DFT results

crystal  symmetry  functional  enthalpy of mixing ΔH_mix from the Fddd end members Na2SeO4 and Na2SO4 [meV/atom]
Na4SeSO8  F222  LDA  3.935